First-principles data

crystal & space group & case & theory & remark & result \\
\hline
La$_2$PbI$_2$ & R$\bar{3}$m, no. 166 & - & PBEsol+D3(BJ) & doubtful: the gap is so narrow that the bands may be inverted & CBM effective mass 0.32 m₀ \\
TaZrSTe$_3$ & P3m1, no. 156 & - & r²SCAN+rVV10 & - & formation enthalpy -0.85 eV per atom \\
orthorhombic mercuric oxide & - & +1.5% strain along [100], no Poisson relaxation & r²SCAN+rVV10 & - & E$_{strained}$ − E$_{unstrained}$ 1.209 meV per atom; uniaxial normal stress (compression negative) 1.953 GPa \\
Ta$_2$CrCu & P4/mmm, no. 123 & - & HSE06 hybrid DFT & - & electronic density of states near the Fermi level (within about 0.2 eV) 0.700 states/eV per atom; average v$_F$ 3.531 10⁵ m/s; VRH shear modulus G 52.60 GPa; VRH-averaged elastic modulus E 145.5 GPa; C$_{11}$ 328.1 GPa; C$_{12}$ 160.4 GPa \\
Sr$_2$Mn$_4$GaSi$_3$ & Amm2, no. 38 & - & HSEsol & - & computed band-gap energy 0.00 eV \\
Li$_2$AlH$_5$ & P4/mmm, no. 123 & - & DFT (PBEsol) & - & lowest zone-centre optic mode frequency (negative when imaginary) -651.6 cm^-1 \\
Ba$_2$UZnO$_6$ & Fm$\bar{3}$m, no. 225 & - & SevenNet-0 (machine-learned potential) & - & V/N 15.3 Å³/atom \\
NaCrTe$_2$ & R$\bar{3}$m, no. 166 & - & HSE06 hybrid DFT & doubtful: the gap is so narrow that the bands may be inverted & hole conductivity effective mass (directional harmonic mean) 0.393 m₀ \\